AuPS<sub>4</sub> (110) (P-1, no. 2), S termination above S and S, from the bulk band edges
functional: r²SCAN+rVV10
E<sub>vac</sub> − E<sub>CBM</sub>: 4.80 eV

CaCoN3 (C2/m), (010) surface, ending in CaCoN3 over CaCoN3, from the bulk band edges
functional: r2SCAN
E<sub>vac</sub> − E<sub>CBM</sub>: 2.48 eV